## second transition state in the aqueous oxidation of the Si-As bond of SiH2(OH)-AsH2 (a cluster model of arsenic-doped silicon) by H2O2 with HF, 3 further explicit waters, etchant at 1 mol/L, its parts already together, multistep oxidation; at this point: As-O forms, Si-As breaks, O-O breaks and 2 H transfers
ωB97M-V/SMD//B3LYP-D4 results
Si-As Wiberg bond order (bond to the leaving group): 0.68
intrinsic atomic orbital charge on the central Si: 1.08 e
intrinsic atomic orbital charge on the leaving As: -0.23 e

## first intermediate in the aqueous cleavage of the Si-As bond of SiH2(OH)-AsH2 (a cluster model of arsenic-doped silicon) by acid hydrolysis with H3O⁺, 3 further explicit waters, etchant at 1 mol/L, associative path; at this point: with the bond whole
ωB97M-V/SMD//B3LYP-D4 results
Si-As Wiberg bond order (bond to the leaving group): 0.81
intrinsic atomic orbital charge on the central Si: 1.07 e
intrinsic atomic orbital charge on the leaving As: 0.46 e

## the first intermediate in the aqueous cleavage of the Si-As bond of SiF3-AsH2 (a cluster model of arsenic-doped silicon) by F⁻, 3 further explicit waters, etchant at 1 mol/L, associative path; at this point: adduct
ωB97M-V/SMD//B3LYP-D4 results
Si-As Wiberg bond order (bond to the leaving group): 0.90
intrinsic atomic orbital charge on the central Si: 1.75 e
intrinsic atomic orbital charge on the leaving As: -0.15 e